Computed values

crystal  symmetry  system  theory  result
ordered Ta0.4Nb0.6P  R-3m  -  PET-OMAD-S (machine-learned potential)  shear modulus (Hill average) 67.59 GPa; Young's modulus (Hill average) 179.6 GPa; elastic constant C11 247.0 GPa; elastic constant C12 131.2 GPa; elastic constant C13 143.2 GPa; elastic constant C33 241.8 GPa
Al2NiTi  Pmc2_1  +2% (100) biaxial strain  GGA-PBEsol  volume 14 Å³/atom
ordered Mg0.5Cd0.5S  I-42d  -  MACE-MPA-0 (machine-learned potential)  bulk modulus 53 GPa
MoSi2-type CuHf2  I4/mmm  +1.6% (001) biaxial strain  GGA-PBEsol  density of states within about 0.2 eV of the Fermi level 0.564 states/eV per atom; mean Fermi velocity 3.877 10⁵ m/s; energy relative to the unstrained cell 4.740 meV/atom; mean in-plane stress, positive in tension 2.558 GPa